We ran HISS on substitutional Ag (Ag_Mo) in body-centered cubic molybdenum (1 in 32) and found that its near-Fermi-level density of states (DOS, window half-width ≈ 0.4 eV) is 0.405 states/eV per atom.
When YCu2Zn [Pnma] is calculated with HSE06, the near-Fermi-level density of states (DOS, window half-width ≈ 0.4 eV) is 0.404 states/eV per atom.
When a neutral Ga-site vacancy (V_Ga) in Ti5GaSi2 [I4/mcm] (32-atom cell) is calculated with r2SCAN+D3(BJ)-ATM, the near-Fermi-level density of states (DOS, window half-width ≈ 0.4 eV) is 1.092 states/eV per atom.
When Ni substituting for Ta (site 1 of 2) in 4Hb-TaS2 [P63/mmc] (25% Ni) is calculated with r2SCAN+rVV10, the near-Fermi-level density of states (DOS, window half-width ≈ 0.4 eV) is 0.403 states/eV per atom, the degree of spin polarisation around EF is -14.52 %, the net spin magnetisation per cell is 0.908 μ_B and the largest local spin magnetic moment μ_spin is 0.238 μ_B.
We ran LDA on CuMnZrS4 [Imma] and found that its near-Fermi-level density of states (DOS, window half-width ≈ 0.4 eV) is 0.346 states/eV per atom, its degree of spin polarisation around EF is 57.89 % and its largest local spin magnetic moment μ_spin is 3.972 μ_B.
When neutral vanadium on the Mo site in V2Mo [Fd-3m] (24-atom cell) is calculated with r²SCAN, the near-Fermi-level density of states (DOS, window half-width ≈ 0.4 eV) is 0.652 states/eV per atom.
We ran HISS on neutral Ir on the Zr site (Ir_Zr) (14-fold site) in ZrIr [P2_1/m] (32-atom cell) and found that its near-Fermi-level density of states (DOS, window half-width ≈ 0.4 eV) is 0.392 states/eV per atom.
When Zn replacing Al (Zn_Al) (next to 8 Al, 4 Co, 1 Cu and 1 Ru) in RuCo3CuAl3 [P4mm] (1 in 12) is calculated with HSE12s, the near-Fermi-level density of states (DOS, window half-width ≈ 0.4 eV) is 0.265 states/eV per atom, the degree of spin polarisation around EF is -14.92 %, the net spin magnetisation per cell is 21.59 μ_B and the largest local spin magnetic moment μ_spin is 2.382 μ_B.
When neutral interstitial C (C_i) in MnAgZn [P4/nmm] (24-atom cell) is calculated with r²SCAN, the near-Fermi-level density of states (DOS, window half-width ≈ 0.4 eV) is 0.375 states/eV per atom, the degree of spin polarisation around EF is -11.71 %, the net spin magnetisation per cell is 25.37 μ_B and the largest local spin magnetic moment μ_spin is 3.537 μ_B.
We ran PBEsol on Nb substituting for Pt in PtCu3 [Pm-3m] (1 in 8) (remark: doubtful: the average over energy may be far from the value at the Fermi level itself, and can even change the other way) and found that its near-Fermi-level density of states (DOS, window half-width ≈ 0.4 eV) is 0.484 states/eV per atom.
When Pb substituting for As in La4SnAsS2 [P2/m] (1 in 4) is calculated with N12, the near-Fermi-level density of states (DOS, window half-width ≈ 0.4 eV) is 0.543 states/eV per atom.
When Se replacing Te (Se_Te) (5-fold site) in Ge2SbTe4 [P-1] (1 in 20) is calculated with AM05, the near-Fermi-level density of states (DOS, window half-width ≈ 0.4 eV) is 0.350 states/eV per atom.